Computed values

Task: estimate the r2SCAN meta-GGA result for a (1 1 2)-oriented surface of CaZn2AlSi (space group I4mm) (remark: on the Al side of (112), C next to Al, H to Al and Zn).
Answer: energy barrier for dissociating gaseous CH4 on the surface (r²SCAN) 1.449 eV, r2SCAN activation energy for dissociation of adsorbed CH4 1.56 eV and TS energy for CH4 bond scission calculated with the r2SCAN meta-GGA 1.45 eV